Simulation summary

* oxygen diffusion along the (112̄4)[11̄00] symmetric tilt grain boundary in hexagonal close-packed ruthenium: r2SCAN (remark: this method missed its lab check) barrier to interstitial diffusion of O along [11̄00] 1.33 eV, barrier to interstitial diffusion of O along [224̄3̄] 1.30 eV